Simulation summary

- rhombohedral Rb$_4$BaPu$_3$O$_{12}$ (R$\bar{3}$, no. 148): r2SCAN+U Rb 4p electron count per atom (filled states) 5.9, occupied Rb 4p band centre relative to the VBM -9.81 eV, Ba 5p electron count per atom (filled states) 5.8, occupied Ba 5p band centre relative to the VBM -11.23 eV, Pu 6d electron count per atom (filled states) 1.7, occupied Pu 6d band centre relative to the VBM -3.56 eV
- monoclinic CeTeO$_5$ (C2/c, no. 15): r2SCAN shifted to the HSE06 gap energy at which direct absorption first reaches 1 per micrometre 3.27 eV, calculated energy difference ΔE (absorption onset minus band gap) 0.28 eV, energy at which direct absorption first reaches 10 per micrometre 3.69 eV, α$_{direct}$ at λ = 589 nm 0.00 per μm, η$_{max}$ of an ideal 0.5 μm thick solar cell (direct transitions only) 2.2 %
- tetragonal Nb$_8$PdSi$_2$Sb$_4$ (I$\bar{4}$2m, no. 121): r²SCAN ρλ along the worst axis 21.2 ×10⁻¹⁶ Ω m²
- Ba2ScO3F (P4/nmm): r²SCAN m*$_{DOS}$ (electrons) 0.70 mₑ, effective DOS N$_c$ (T = 300 K) 1.5e+19 cm⁻³, energy separation between the two lowest conduction bands 0.56 eV, m$_h$ 2.3 mₑ, valence band DOS mass 4.3 mₑ, VB effective density of states at 300 K 2.3e+20 cm⁻³
- monoclinic Ba$_2$AgAu$_6$Sn (C2/m, no. 12): r²SCAN mean atoms-in-molecules (AIM) basin volume for Ba 28.0 Å³, mean atoms-in-molecules (AIM) basin volume for Ag 21.6 Å³, mean atoms-in-molecules (AIM) basin volume for Au 26.6 Å³, mean atoms-in-molecules (AIM) basin volume for Sn 24.1 Å³
- Ti4Nb4Ir (I4/mmm): r²SCAN ε$_2$ at 0.5 eV excluding the intraband (Drude) term 124, ε$_2$ at 0.75 eV excluding the intraband (Drude) term 81, ε$_2$ at 1 eV excluding the intraband (Drude) term 49, ε$_2$ at 1.25 eV excluding the intraband (Drude) term 37, ε$_2$ at 1.5 eV excluding the intraband (Drude) term 37, ε$_2$ at 2 eV excluding the intraband (Drude) term 26
- tetragonal Ca$_5$Cu$_2$Zn (I4/mcm, no. 140): r²SCAN electronic DOS at the Fermi energy 0.65 per eV per atom
- triclinic C$_8$H$_4$Cl$_2$N$_2$S$_2$ (P$\bar{1}$, no. 2): r2SCAN+rVV10 S 3p electron count per atom (filled states) 3.6, occupied S 3p band centre relative to the VBM -4.45 eV, Cl 3p electron count per atom (filled states) 5.0, occupied Cl 3p band centre relative to the VBM -4.22 eV
- SrCa3Mn4O12 (Pm): r2SCAN+U V/N 10.5 Å3/atom
- tetragonal Ba$_3$Lu$_2$O$_7$ (I4/mmm, no. 139): r²SCAN Ba 5p electron count per atom (filled states) 5.9, occupied Ba 5p band center relative to the Fermi level -10.74 eV, Lu 5d electron count per atom (filled states) 1.5, occupied Lu 5d band center relative to the Fermi level -2.29 eV, Lu 4f electron count per atom (filled states) 13.9, occupied Lu 4f band center relative to the Fermi level -2.18 eV
- monoclinic RhGaSn$_3$ (C2/m, no. 12): r²SCAN ΔH$_f$ -0.18 eV/atom
- monoclinic Sr$_5$Rh$_2$ (C2/c, no. 15): r²SCAN mean Bader charge on strontium atoms 1.03 e, mean Bader charge on rhodium atoms -2.58 e
- orthorhombic Ag$_2$Au$_6$Sb (Cmmm, no. 65): r²SCAN 450 nm reflectance 62 %, 550 nm reflectance 78 %, 633 nm reflectance 82 %, 650 nm reflectance 82 %
- triclinic C$_{16}$H$_{40}$As$_2$N$_2$Se$_6$ (P$\bar{1}$, no. 2): r2SCAN+rVV10 As 4p electron count per atom (filled states) 2.7, occupied As 4p band centre relative to the VBM -3.10 eV, N 2p electron count per atom (filled states) 2.5, occupied N 2p band centre relative to the VBM -7.11 eV, Se 4p electron count per atom (filled states) 4.3, occupied Se 4p band centre relative to the VBM -1.85 eV
- cubic Ni$_7$Ge (Fm$\bar{3}$m, no. 225): r²SCAN magnetization 0.51 T, electron spin polarisation at ε$_F$ -68 %
- cubic PbHfO$_3$ (Pm$\bar{3}$m, no. 221): r²SCAN mean atoms-in-molecules (AIM) basin volume for Pb 20.9 Å³, mean atoms-in-molecules (AIM) basin volume for Hf 9.5 Å³, mean atoms-in-molecules (AIM) basin volume for O 13.4 Å³
- orthorhombic CsCa$_2$Cl$_5$ (Immm, no. 71): r2SCAN+rVV10 minimum calcium–chlorine bond distance d$_{min}$ 2.71 Å, minimum cesium–chlorine bond distance d$_{min}$ 3.51 Å
- monoclinic HgSn$_2$Bi$_2$ (C2/m, no. 12): r2SCAN+rVV10 ε$_2$ at 3 eV excluding the intraband (Drude) term 9.5, ε$_2$ at 5 eV excluding the intraband (Drude) term 2.5
- Ni7Sn2GeAs2 (I4/mmm): r²SCAN Sn-site V$_{zz}$ 6.76 ×10²¹ V/m², asymmetry parameter η of the Sn EFG tensor 0.00, Ge-site V$_{zz}$ 0.03 ×10²¹ V/m², As-site V$_{zz}$ -10.8 ×10²¹ V/m², asymmetry parameter η of the As EFG tensor 0.00, absolute value of the nuclear quadrupole coupling constant of arsenic 81.6 MHz
- tetragonal TlSb$_4$F$_{13}$ (I$\bar{4}$, no. 82): r²SCAN electron band mass 1.40 mₑ
- tetragonal Y$_2$MgGe$_2$ (P4/mbm, no. 127): r²SCAN Ge-site V$_{zz}$ 9.57 ×10²¹ V/m², asymmetry parameter η of the Ge EFG tensor 0.85, absolute value of the nuclear quadrupole coupling constant of germanium 45.3 MHz, Ge NQR frequency ν$_{NQR}$ (highest line) 7.09 MHz
- cubic ScPtZnAl (F$\bar{4}$3m, no. 216): r²SCAN N_3d(E$_F$) of Sc in states/(eV·Sc atom) 0.72, N_5d(E$_F$) of Pt in states/(eV·Pt atom) 0.23, N_3d(E$_F$) of Zn in states/(eV·Zn atom) 0.016, N_3p(E$_F$) of Al in states/(eV·Al atom) 0.35
- LaCu9Si4 (I4/mcm): r²SCAN real part of the relative permittivity at 633 nm 1.7, ε$_2$ at 633 nm 30
- cubic AgMn$_2$Te$_4$ (Fd$\bar{3}$m, no. 227): r2SCAN+rVV10 magnetization 0.43 T, electron spin polarisation at ε$_F$ 82 %
- orthorhombic PrRuSn (Pnma, no. 62): r²SCAN Ru-site V$_{zz}$ 7.30 ×10²¹ V/m², asymmetry parameter η of the Ru EFG tensor 0.31, absolute value of the nuclear quadrupole coupling constant of ruthenium 81.2 MHz, Ru NQR frequency ν$_{NQR}$ (highest line) 23.9 MHz, Sn-site V$_{zz}$ 10.4 ×10²¹ V/m², asymmetry parameter η of the Sn EFG tensor 0.70
- orthorhombic CaCu$_2$O$_4$ (Pbcm, no. 57): GW (G₀W₀@r2SCAN) calculated band gap E$_g$ 1.94 eV
- NaTlCrO4 (P2_1/m): r²SCAN minimum chromium–oxygen bond distance d$_{min}$ 1.63 Å, minimum sodium–oxygen bond distance d$_{min}$ 2.37 Å, minimum thallium–oxygen bond distance d$_{min}$ 2.64 Å
- orthorhombic K$_2$Co$_3$S$_4$ (Fmmm, no. 69): r2SCAN shifted to the HSE06 gap a-axis refractive index at 589 nm 2.96, real part of the refractive index for E ∥ b at 589 nm 2.94, n (E ∥ c, λ = 589 nm) 2.43
- orthorhombic RhSbSe$_3$ (Pnma, no. 62): r²SCAN Rh-site V$_{zz}$ 2.31 ×10²¹ V/m², asymmetry parameter η of the Rh EFG tensor 0.83, Sb-site V$_{zz}$ -22.5 ×10²¹ V/m², asymmetry parameter η of the Sb EFG tensor 0.15, absolute value of the nuclear quadrupole coupling constant of antimony 295 MHz, Sb NQR frequency ν$_{NQR}$ (highest line) 88.1 MHz
- tetragonal Mg$_2$Rh$_5$SiB$_2$ (P4/mbm, no. 127): r²SCAN optical absorption per unit volume of a small spherical particle in water between 400 and 700 nm 16 μm²/μm³, optical absorption per unit volume of a small spherical particle in water between 700 and 1350 nm 6.4 μm²/μm³
- KNaTiS3 (Cmcm): r2SCAN+rVV10 electron band mass 0.91 mₑ
- PdSb2F12 (P-1): r2SCAN+rVV10 electron mass parallel to the b-axis 2.4 mₑ, electron effective mass at 18° from the normal to the bc plane 49 mₑ